Computed values

DFT-LDA gives a substitutional barium impurity at the cesium site in Cs2NaInH6 (cesium sodium indium hydride) (Fm-3m) (1 in 8) a calculated maximum bandgap in the neighbourhood of the Fermi energy of 0.850 eV and a calculated E_LUMO − E_HOMO of 0.000 eV.